Computed values

Task: estimate the r²SCAN+rVV10 result for glassy SiCN:H (49 at.% Si, 23 at.% C, 19 at.% N and 9 at.% H, mass density 2.643 g cm⁻³) (remark: a learned potential made the glass).
Answer: Young modulus 216 GPa, bond length (mean) 1.918 Å, formation energy per atom -0.233 eV/atom and calculated pressure -5.6 GPa

Q: What does r²SCAN+rVV10 give for glassy Ti<sub>27</sub>Hf<sub>6.3</sub>O<sub>66.7</sub> (remark: a learned potential made the glass)?
A: The density ρ is 5.109 g/cm3, the Young modulus is 135 GPa, the average cation coordination number is 5.86, the bond length (mean) is 1.981 Å and the formation energy per atom is -3.38 eV/atom.

Q: What does r²SCAN with HSE06's shift give for amorphous Si77Y23 oxynitride with 17% N (remark: a learned potential made the glass)?
A: The theoretical band gap energy by the Tauc method is 5.35 eV and the n(633 nm) is 1.702.

Task: estimate the r²SCAN with HSE06's shift result for glassy GaGeSbTe (atomic ratio Ga:Ge:Sb:Te = 16:40:11:33) (remark: a learned potential made the glass; this method failed a lab check: Tauc gap, between like materials).
Answer: theoretical band gap energy by the Tauc method 0.463 eV

Q: What does r2SCAN give for glassy SiAsSe (atomic ratio Si:As:Se = 7:23:70) (remark: a learned potential made the glass)?
A: The static dielectric constant is 8.52.

Q: What does r²SCAN with HSE06's shift give for amorphous Sb31Ge20Sn6Te43 (remark: a learned potential made the glass; this method failed a lab check: Tauc gap, between like materials)?
A: The theoretical band gap energy by the Tauc method is 0.374 eV.

Q: What does r2SCAN give for melt-quenched amorphous FeHfB (atomic ratio Fe:Hf:B = 65:19:16) (remark: a learned potential made the glass)?
A: The density ρ is 9.496 g/cm3, the average atomic coordination is 12.0, the bond length (mean) is 2.602 Å and the formation energy per atom is -0.0275 eV/atom.

Task: estimate the r2SCAN result for amorphous Al75Sr15La10 oxynitride with 36% N (remark: a learned potential made the glass).
Answer: static dielectric constant 11.1

Q: What does r²SCAN+rVV10 give for glassy AgAsSe (atomic ratio Ag:As:Se = 13:39:48) (remark: a learned potential made the glass)?
A: The density ρ is 5.231 g/cm3, the Young modulus is 25.1 GPa, the average atomic coordination is 3.09, the bond length (mean) is 2.541 Å and the formation energy per atom is -0.0215 eV/atom.

Q: What does r²SCAN with HSE06's shift give for glassy Al–Hf–Y–O–N (19.7 at.% Al, 11.6 at.% Hf, 11.6 at.% Y, 30.8 at.% O and 26.3 at.% N) (remark: a learned potential made the glass)?
A: The theoretical band gap energy by the Tauc method is 3.70 eV and the n(633 nm) is 2.169.

Q: What does r²SCAN with HSE06's shift give for glassy Al<sub>27.6</sub>B<sub>12.4</sub>O<sub>60</sub> (remark: a learned potential made the glass)?
A: The theoretical band gap energy by the Tauc method is 6.30 eV and the n(633 nm) is 1.619.

Q: What does r²SCAN with HSE06's shift give for glassy SnGeSbSe (atomic ratio Sn:Ge:Sb:Se = 10:10:22:58) (remark: a learned potential made the glass)?
A: The n(1550 nm) is 3.246.

Q: What does r2SCAN give for amorphous Hf74Sc19Zr7 oxynitride with 38% N (remark: a learned potential made the glass)?
A: The static dielectric constant is 23.0.

Q: What does r²SCAN+rVV10 give for amorphous Ge33Sb28Se23S16 (remark: a learned potential made the glass)?
A: The density ρ is 4.824 g/cm3, the Young modulus is 29.9 GPa, the average atomic coordination is 3.00, the bond length (mean) is 2.556 Å and the formation energy per atom is -0.0652 eV/atom.

Q: What does r²SCAN with HSE06's shift give for glassy Ge<sub>22.8</sub>Ta<sub>4.9</sub>Ti<sub>4.9</sub>O<sub>67.5</sub> (remark: a learned potential made the glass)?
A: The theoretical band gap energy by the Tauc method is 4.79 eV and the n(633 nm) is 1.805.

Task: estimate the r²SCAN+rVV10 result for glassy In<sub>27.6</sub>Ga<sub>8.4</sub>Al<sub>4</sub>O<sub>60</sub> (remark: a learned potential made the glass).
Answer: density ρ 6.194 g/cm3, Young modulus 103 GPa, average cation coordination number 5.19, bond length (mean) 2.072 Å and formation energy per atom -1.96 eV/atom